Compound & Case & Functional & Remark & Shortest Mn-Mn distance within the cluster [Å] & Shortest distance to a surface As atom [Å] & Net Bader charge on the cluster [e] & Net Hirshfeld spin moment on the cluster [μB] & Adhesion energy against the free cluster frozen in this shape (positive if bound) [eV] \\
\hline
Mn4 cluster adsorbed on clean GaAs(110) & lowest heaped or upright form & r2SCAN+rVV10 & may include a change of the surface itself; an atom lies within the surface; its magnetic state differs between methods & 2.66 & 2.53 & 2.48 & 16.8 & 6.52 \\